DFT results

tetragonal ZrS (zirconium monosulfide) (space group I4_1md) | GFN1-xTB (tight binding) | calculated HOMO-LUMO gap: 0.103 eV
monoclinic KLaSiSe4 (space group P2_1), Bi_Si center, sublattice concentration 1/4 | GGA-PBEsol | total magnetization of the cell: 1 μ_B | maximum site-projected spin moment: 0.213 μ_B
monoclinic intermetallic MgSn2 (space group C2/m) | GGA-PBEsol | V/N: 24.5 Å³ per atom
orthorhombic Au3In5Sb (gold indium antimonide) (space group Imm2), (010) surface, t_film = 7.0 Å | r²SCAN | mean NN distance: 2.841 Å | height difference between the highest and lowest nuclei in the film: 5.221 Å | smallest interatomic separation: 2.790 Å
rhombohedral intermetallic BaRh2Zn (space group R-3m) | HSE06 | formation energy: -0.41 eV/atom
TaS2 (tantalum(IV) sulfide), Br_S center in a sheet, sublattice concentration 1/24 | GGA-PBEsol (remark: doubtful) | ΔE_sub: -0.11 eV
rhombohedral ordered Sn0.6Si0.3Ge0.1 (space group R3m) | PET-OMAD-S (machine-learned potential) | V/N: 28.7 Å³ per atom
hexagonal intermetallic MgNi2In (space group P6_3/mmc) | HSE06 | calculated band gap: 0.00 eV
Sr2NiCu3Si2 (space group P3m1) | MACE-MPA-0 (machine-learned potential) | lowest zone-centre optic mode frequency (negative when imaginary): 46.07 cm^-1
orthorhombic intermetallic BaMgAuGa2 (space group Imm2), (100) surface, t_film = 8.9 Å | GGA-PBEsol | surface energy γ: 0.89 J/m²
tetragonal GaAl5As6 (gallium aluminum arsenide) (space group P-4m2) | optB88-vdW | calculated maximum bandgap in the neighbourhood of the Fermi energy: 1.504 eV | calculated HOMO-LUMO gap: 1.504 eV
V2CdBr6 (vanadium cadmium bromide), Ti_V center in a sheet, sublattice concentration 1/10 | HSE06 | E_vac − E_CBM: 3.04 eV
HfRh3B (space group Pm-3m), neutral Hf vacancy, 35-atom cell | r²SCAN (remark: doubtful: the moment doesn't fit the electron count, so bands are partly filled on this k-mesh) | total magnetization of the cell: 1.309 μ_B | maximum site-projected spin moment: 0.074 μ_B
intermetallic Y3Ni2CuAl3, film, in (10-10) orientation,, thickness: approx. 12 Å, indexing: ordered cell | r²SCAN | density of electronic states g(E) within roughly 0.2 eV on either side of the Fermi level: 0.752 states/eV per atom
monoclinic Hg7ZnAsTe7 (space group Cm), intermediate defect pair | HSE06 (remark: doubtful: it includes the strain energy of another functional's geometry) | defect pairing energy (negative when pairing is favourable): 0.088 eV
Zr2Pt2GaBi (space group I-42d), (110) surface, 8.9 Å film | HSE06 | E_vac − E_CBM: 3.82 eV
rhombohedral intermetallic Sc4CoPd2Zn (space group R-3m), (10-10) surface, t_film = 6.6 Å | r²SCAN | mean NN distance: 2.622 Å | height difference between the highest and lowest nuclei in the film: 5.403 Å | smallest interatomic separation: 2.449 Å
Ni2Ge (space group P-62m) | SOGGA | calculated band gap: 0.00 eV
L12 CrPt3 (space group Pm-3m), Zn substituting for Pt, 1 in 24 | SevenNet-l3i5 (machine-learned potential) | ΔE_sub: 0.15 eV
tetragonal Pd2Te (palladium telluride) (space group I4/mmm), (001) surface, t_film = 12.3 Å | HSE06 | density of electronic states g(E) within roughly 0.2 eV on either side of the Fermi level: 0.427 states/eV per atom
La6As2S (space group C2/m) | r²SCAN | V/N: 30.7 Å³ per atom
Zn3NiO4 (space group Cmmm) | GGA-PBEsol (remark: not the ground state) | shear sound speed (polycrystalline): 3.152 km s⁻¹ | Debye characteristic temperature from elastic data: 497.5 K
monoclinic La2NSeF (space group C2/m), (010) surface, t_film = 8.1 Å | r²SCAN | E_vac − E_CBM: 1.84 eV
SrHSBr (space group P63mc), (11-20) surface, 4.7 Å film | HSE12s | E_vac − E_CBM: 2.36 eV
orthorhombic intermetallic Sc6IrCo5 (space group Cmmm), (010) surface, t_film = 6.6 Å | PBEsol+DMFT | long-time d-shell moment in the paramagnet (maximum over sites): 0.498 μ_B | largest instantaneous d-shell moment m_inst: 1.471 μ_B | QP mass enhancement: 1.586
Mo3Al2C (space group P4132) | MACE-MPA-0 (machine-learned potential) | formation energy: -0.19 eV/atom
monoclinic MgGaAs (magnesium gallium arsenide) (space group C2) | GGA-PBEsol (remark: doubtful: the gap is so narrow that the bands may be crossed or inverted) | calculated band gap: 0.13 eV
tetragonal Ir4InSe8 (iridium indium selenide) (space group I-4m2), Pt_Ir center, sublattice concentration 1/8 | HSE06 | density of electronic states g(E) within roughly 0.4 eV on either side of the Fermi level: 0.392 states/eV per atom
trigonal Cd3HgSeTe3 (space group P3m1) | HSE06 | calculated maximum bandgap in the neighbourhood of the Fermi energy: 0.716 eV | calculated HOMO-LUMO gap: 0.716 eV
monoclinic Al2Te2ClBr (space group Cm), Br_i^0 center, pure-element reservoirs, 36-atom supercell | r²SCAN (remark: doubtful: it includes the strain energy of another functional's geometry) | defect formation energy: 0.64 eV
V2CdCl6 (space group C2/m), sheet, 1 layer | rVV10 (remark: not the ground state) | average electron effective mass: 0.75 m₀
monoclinic IrCo3Te8 (iridium cobalt telluride) (space group C2/m) | LDA (remark: doubtful: it includes the strain energy of another functional's geometry) | formation energy: -0.25 eV/atom